L10 CuNi | r²SCAN | net magnetic moment: 0.18 μB per atom
stannite CZGS (I$\bar{4}$2m) | HSE | net magnetic moment: 0.00 μB per atom
Cs2AgFeCl6 (Fm-3m) | r²SCAN | net magnetic moment: 0.00 μB per atom
orthorhombic AlLuMg (Imma) | r²SCAN | net magnetic moment: 0.00 μB per atom
Li2FeF4 (Cmmm) | GGA-PBE | net magnetic moment: 0.00 μB per atom
hexagonal tungsten(VI) oxide (WO$_{3}$) (P6$_{3}$) | r²SCAN+D4 | net magnetic moment: 0.00 μB per atom
orthorhombic CsF$_{3}$O$_{3}$Sn$_{2}$ (F222) | r²SCAN | net magnetic moment: 0.00 μB per atom
orthorhombic BrCuHgTe (Pmma) | r²SCAN+rVV10 | net magnetic moment: 0.00 μB per atom